Computed values

compound & space group & case & method & E_vac − E_CBM [eV] \\
\hline
NbOBr2 & C2 & sheet, 2 layers & LDA & 5.01 \\
Br₆GeSbTl(112̄0) surface & P312 & 3.6 Å film & HISS & 3.92 \\